Within rev-vdW-DF2//r²SCAN+rVV10, ClF₃ adsorbed on silicon (100)-(2×1) terminated with one Cl per dimer atom (coverage 0.85 per nm², reacted: split into Cl (on Si) and 3 × F (on Si), 3 Cl-F bonds opened) (remark: not checked against measurements; other products may be lower) is found to have a reactive chemisorption energy, gas-phase reference (negative = exothermic) of -9.72 eV. The band of the antisymmetric Ga-N stretch of NH bonded to three Ga (mixed with the skeletal bend at NH bonded to three Ga; skeletal bend at Ga bonded to F and three N; 11 modes per cell) on GaN(10-10), with one F on each top Ga and one H on each top N (supercell cross-section 1.0 nm²) was studied in DFT (PBEsol), where its ⟨d⟩ of the stretching bonds equals 1.942 Å. Within r²SCAN+rVV10, CO₂/Rh(111), clean surface (adsorbed without dissociation, 1.01/nm²) is found to have a Q_Bader(adsorbate), net of -0.50 e and a work function change upon adsorption of 0.53 eV. The reaction OH* + CF3COOH → O2CCF3* + H2O (surface group's replacement) on OH-covered a-SiO₂ with 4.1 OH nm⁻² (periodic surface cell, 1.45 nm²) was studied in ωB97M-V//r²SCAN+rVV10 with a CCSD(T) cluster correction (remark: not checked against measurements; one patch of a glass that a learned potential made), where its E_ads of the unreacted molecule (negative = bound) equals -1.00 eV, its reaction energy ΔE, separated reactants → separated products equals 0.02 eV, its reaction energy ΔE, separated reactants → adsorbed products (before desorption) equals -0.45 eV and its desorption energy of the gaseous product equals 0.47 eV. An In atom (with a share of the trapped electrons; neighbours O at 2.11, 2.14 and 2.20 Å; nearest metal Ga at 2.69 Å; 3.51 Å from the defect) at interstitial H (charge -1; as a hydroxyl; nearest metals Ga at 2.5 Å, In at 2.6 Å, Ga at 2.6 Å, In at 2.8 Å and Ga at 2.9 Å) in a-In-Ga-O (cation ratio In:Ga = 1:2) was studied in LAK on r²SCAN geometries (remark: such values missed their lab check, which had only other elements; a learned potential made the glass; metals trap two of the electrons, and in HSE06 such forms are almost never as stable as charge +1; includes a lasting rearrangement of the glass), where its indium-115 quadrupolar coupling C_Q equals -343 MHz and its EFG tensor asymmetry equals 0.40. Within transition-state theory on rev-vdW-DF2//r²SCAN+rVV10, (diisopropylamino)silane adsorbed on clean ruthenium (0001) surface (1.01 nm² supercell, gas pressure 10 Pa) (remark: this method missed its lab check on desorption; a lower, reacted state exists) is found to have a log10 of the equilibrium fractional coverage of the molecular (non-dissociated) precursor state at 250 °C, ignoring its reactions of -5.8. Within r²SCAN+rVV10, a free-standing (011) film of 8 cation layers cut from polar orthorhombic (Pca21) HfO2 (polar axis c, with 2 × (OH⁻ added on the positive face and H⁺ added on the negative face) per 37 Å² cell) (remark: not checked against measurements; it may have no barrier to the lower form; only metastable) is found to have a polar displacement at the film center normalized to the bulk value (along the bulk polar direction) of 193 %, an in-plane cation–anion polar displacement magnitude δ∥ at the film center of 0.384 Å and an out-of-plane cation displacement relative to the anions at the slab centre (towards the positive face) of 0.401 Å. the anatase phase of TiO₂ (orthorhombic Imma film, (100) orientation, biaxial strain of +3%) was studied in r²SCAN+rVV10 (remark: not checked against measurements), where its computed energy band gap equals 2.63 eV. Within harmonic transition-state theory on r²SCAN+rVV10//rev-vdW-DF2, the elementary step CH₃CH* → CH₂CH* + H* on the N-terminated (101̄1) surface of ε-phase TaN (remark: the same calculation in rev-vdW-DF2 missed its lab check on barriers; the barrier may be too low, as DFT didn't follow the whole path) is found to have a log10(k1/s⁻¹), forward step, T = 200 °C of 7.5, a log10(k1/s⁻¹), forward step, T = 300 °C of 8.4, a log10(k1/s⁻¹), forward step, T = 400 °C of 9.1 and a log10 of the backward rate constant in site⁻¹ s⁻¹ at 300 °C and unit coverages of 0.8. Within DFT-LDA, (Ba, H) co-doped anatase TiO₂ (1 Ba_Ti + 2 H_i in 16 f.u.) (lowest-energy configuration found, relaxed to zero stress, space group C2, parent anatase axes with a ≤ b, single domain at 0 K and constant strain) (remark: the same calculation in r2SCAN+rVV10 missed its lab check) is found to have a mean static relative permittivity of 34.3, a total (electronic + ionic) dielectric constant along a of 38.0, a b-axis static k value of 38.0 and a total (ionic + electronic) dielectric constant in the c direction of 27.0. A Mo atom (in C5MoO5; bonded to 5 C, and to 2 Pt of the surface) of the adsorbed product of the step Mo(CO)6 → Mo(CO)5* + CO* on bare Pt(111) (coverage 0.94 per nm²) was studied in RPBE ΔSCF on r²SCAN+rVV10 geometries (remark: its lab check passed, but had no case like this; the program warned about the relaxation's electronic state; its calibration, in a metal, may not carry over; the product may have lower forms; less sure for a transition metal in a compound), where its Fermi-referenced Mo 3d5/2 XPS binding energy calibrated to a single measured peak equals 227.68 eV. Within RPBE on rescaled r²SCAN geometries, an isolated 0.88 nm thick (100) slab of cubic CoSi (space group P2₁3) (16-atomic-layer slab, Co/Si termination on both sides, each cut 0.87 Å above the adjacent Co/Si layer) (remark: functionals differ widely on its moments) is found to have a largest local magnetic moment on any atom of 0.32 Bohr magnetons, a minimum local magnetic moment (negative if antiparallel to the largest) of -0.20 Bohr magnetons and a net total of the atom-resolved magnetic moments (16-atom cell) of 0.04 Bohr magnetons. Within transition-state theory on optB88-vdW//r²SCAN+rVV10, the reaction C5H7O2* + H2 → Hacac + H* at a full inhibitor layer of acetylacetone (enol) (bound by Hacac + OH* → C5H7O2* + H2O; 2.8 per nm²) on Cu2O(100) with 5.6 bridging OH per nm² (a model of copper's native oxide) (1.43 nm² cell, gas at 10 Pa) (remark: r2SCAN+rVV10 missed its lab check on layers' densities and losses; a higher saddle may lie on the way) is found to have an activation energy for reaction out of the adsorbed state from the Arrhenius equation at 250 °C of 1.01 eV, a log10 of the rate constant from the adsorbed state in s⁻¹ at 250 °C of 0.4, a log10 of the reverse rate constant in s⁻¹ at 250 °C of 4.1 and a log10 of the reactive sticking probability at 250 °C of -12.0. The cubic stacking inclusion, four layers thick, on (0001) in hexagonal GaP (space group P6₃mc) (both boundaries taken together) was studied in PBEsol on r²SCAN geometries (remark: not checked against measurements), where its fault energy per unit area equals -86.5 mJ/m². Within PBEsol (partly with r²SCAN force constants) + T-matrix and Boltzmann transport, antimony on the indium site in rhombohedral ZnInGaO₄ (space group R3m) (ordered approximant, 1e20 defects/cc, each with charge +2, excl. free-carrier scattering, directional avg.) (remark: the same calculation in r2SCAN missed its lab check on dopants that give free carriers; the defect's scattering is probably a little low; the real, disordered material conducts heat much less well) is found to have a kL (T = 200 K) of 35.3 W m⁻¹ K⁻¹, a kL (T = 400 K) of 15.1 W m⁻¹ K⁻¹ and a kL (T = 600 K) of 9.56 W m⁻¹ K⁻¹. Within r²SCAN-D4/SMD//B3LYP-D4, the aqueous reaction Si(NH₂)₃-N(SiH₃)₂ + NH₂O⁻ (Si–N scission, SiN_x cluster model) (extra explicit waters: 3, etchant: 1 M, mechanism: associative) (remark: this method missed its lab check; the change with temperature is unreliable; ωB97M-V's Si-N barriers are far below those from measured etch rates) is found to have a log10 of the Eyring rate constant per bond (s⁻¹) at 80 °C and 1 M etchant of -2.1. P on F's site in rutile MgF2 (space group P42/mnm) was studied in r²SCAN with HSE06 band edges (remark: an unsure finite-size correction), where its zero-phonon line for electron capture in charge state +2 equals 4.83 eV, its dFC (electron capture, initial charge state +2) equals 3.08 eV and its luminescence band width at 300 K for capture of an electron by the defect with charge +2 equals 1.08 eV. F-43m InAs with [Zn_In] = 1.1×10²¹ cm⁻³ (6.25% of In sites) (ordered doping with neutral centers, lattice parameters constrained to undoped r2SCAN+rVV10 values, excluding spin-orbit coupling) was studied in TASK on r²SCAN geometries (remark: not checked against measurements), where its valence-band shift ΔEv relative to the undoped crystal, aligned at the host cores equals 0.097 eV, its VBM spectral weight equals 99 %, its Zn-projected weight of the valence-band edge equals 2.5 %, its host-core-aligned shift of the conduction band minimum (CBM) with doping equals 0.105 eV, its conduction-band-edge spectral weight after doping equals 99 % and its zinc character of the conduction band edge equals 2.7 %. Al(CH₃)₃ on the Al/Rh-terminated (110) surface of RhAl was studied in detailed balance with unit sticking on rev-vdW-DF2 (remark: this method missed its lab check on binding energies), where its log10 of the rate constant for desorption in s⁻¹ at 200 °C equals 2.9, its log10 of the rate constant for desorption in s⁻¹ at 300 °C equals 5.4 and its log10 of the rate constant for desorption in s⁻¹ at 400 °C equals 7.2. CH₂CHCH_ads → CHCHCH_ads + H_ads on aluminum-terminated RuAl(100) was studied in rev-vdW-DF2, where its C–H distance in the transition state, breaking bond equals 1.87 Å, its ν‡ (magnitude of the imaginary frequency, fixed slab) equals 761 cm-1, its net charge on the adsorbate at the saddle point (Bader partitioning) equals -2.27 e and its change in forward activation energy on including zero-point energy equals -0.17 eV. Within HISS, intact Zn–O bond near the amorphous Al₂O₃/amorphous InGa₃Zn₂O₈ interface (0.5 Å into the amorphous InGa3Zn2O8 from interface 2, total charge 0, reaction: among the atoms of Zn-O + H2O, a step that breaks O-Al, Al-O and O-H and forms In-O, O-Al and O-H) (remark: one path at one site in one model; a more direct path may be much lower; not checked against measurements) is found to have a forward reaction barrier of 0.54 eV and an energy of the transition state relative to the final state of 0.25 eV. Within binary-encounter-Bethe (BEB) theory on Hartree-Fock orbitals with an ωB97M-V threshold, gaseous InH2(OMe) (name: dihydrido(methoxo)indium) (remark: not checked against measurements) is found to have an electron-impact total ionization cross section (TICS) at 70 eV of 9.58 Å², an electron-impact total ionization cross section (TICS) at 100 eV of 9.48 Å², an electron-impact total ionization cross section (TICS) at 200 eV of 7.84 Å², an electron-impact total ionization cross section (TICS) at 500 eV of 4.81 Å² and an electron-impact total ionization cross section (TICS) at 1000 eV of 2.99 Å². the elementary step SiH₂OC(CF₃)(CHC(CF₃)(O))* → SiH₂* + hfac* over Cu(111) (hfac: hexafluoroacetylacetonate) was studied in optB88-vdW//rev-vdW-DF2 (remark: not checked against measurements), where its reaction energy E_rxn, non-interacting separate adsorbates equals 0.65 eV. Within r²SCAN+rVV10, one Rh atom on free-standing graphene with a six-atom hole (one ring) (where it lands, in a periodic sheet of 66 atoms) is found to have a WF, atom side of 4.89 eV. an additional O atom in a-Ta₅₀C₂₅N₂₅ (single-cell value, site of lowest energy, neighbors Ta (2.11 Å), Ta (2.13 Å), Ta (2.14 Å), Ta (2.38 Å)) was studied in r2SCAN meta-GGA (remark: a most stable site has a host atom moved to another place, and a lower one may have been missed; a learned potential made the glass), where its net Bader charge of the oxygen atom equals -1.31 e, its O partial volume (approx.) equals -0.7 Å3 and its maximum atomic displacement in the host (occurring for N) equals 2.55 Å. Within ωB97M-V//ωB97X-D3(BJ), the electron-induced loss of a singly charged fluorine cation from gas-phase C₂F₃Br leaving neutral CFBrCF and 2 free electrons (parent molecule: bromotrifluoroethylene) is found to have a thermochemical onset at 0 K of 22.90 eV. the reaction MoF5* + BH2* → MoF4* + BH2F* on Mo(110) precovered with 23.2 B per nm² (cell cross-section 1.12 nm^2) was studied in harmonic transition-state theory on r²SCAN+rVV10//rev-vdW-DF2 (remark: the same calculation in rev-vdW-DF2 missed its lab check on clean surfaces' barriers; an adsorbed state may be short-lived; a ligand has nearly left the adsorbed molecule; a bond is so stretched that an adsorbate may be little more than its pieces; the barrier may be too low, as DFT didn't follow the whole path; only an estimate, as no saddle converged; further bonds break past the saddle), where its log10 of the backward rate constant in site⁻¹ s⁻¹ at 300 °C and unit coverages equals -6.0. Within r²SCAN+rVV10//rev-vdW-DF2, NiI₂ adsorbed on δ-Ni₂Si(100) (b < a < c setting) with Ni termination (remark: the same calculation in rev-vdW-DF2 missed its lab check; some starts fell apart, so it may be short-lived) is found to have an energy of adsorption (negative = exothermic) of -4.61 eV and a formation energy referenced to solid Ni and gas-phase HI and H₂ of -4.02 eV. The band of the antisymmetric Al-F stretch of F bonded to two Al (mixed with the motion of the slab's own bonds; one mode per cell) on amorphous Al2O3 with 7.2 F per nm² (1.1 nm² cell) was studied in rev-vdW-DF2 (remark: such values missed their lab check in r2SCAN+rVV10; one small patch, and a learned potential made the glass; less sure, as it couples to atoms that were held), where its harmonic frequency equals 556 cm-1. Lithium on the aluminum site adjacent to a hydrogen interstitial defect in 2H-AlN (lowest-energy configuration for each charge state) was studied in DD-r²SCAN (remark: not checked against measurements), where its lowest diagonal component of the elastic dipole tensor in its principal axes, for charge state -1 and a Fermi level at the valence band edge (positive if it swells the crystal) equals 1.3 eV, its second-largest principal value of the elastic dipole tensor Pij at q = -1 with the Fermi level at the valence band edge (positive sign for expansion) equals 10.8 eV and its highest principal component of the elastic dipole tensor, P_max (charge state -1, Fermi level at the valence band maximum, positive for expansion of the host) equals 10.8 eV. Within harmonic transition-state theory on rev-vdW-DF2, the reaction Al(CH3CH(CH2)CH3)2(Cp)* → Al(CH3CH(CH2)CH3)(Cp)* + CH3CH(CH2)CH3* on Al-terminated γ-TiAl(110) (remark: this method missed its lab check on barriers; the saddle has no imaginary mode on a rigid slab) is found to have a log10(k1/s⁻¹), forward step, T = 200 °C of 12.2, a log10(k1/s⁻¹), forward step, T = 300 °C of 12.3, a log10(k1/s⁻¹), forward step, T = 400 °C of 12.3, a log10 of the backward rate constant in site⁻¹ s⁻¹ at 300 °C and unit coverages of 5.8 and a log10 of the reactive uptake coefficient per gas-surface collision at T = 300 °C of -0.3. Within PBE0-D3(BJ)//ωB97X-D3(BJ), O atom loss from gaseous In(O)H to form InH (remark: not checked against measurements) is found to have a BDE at 0 K of 3.24 eV.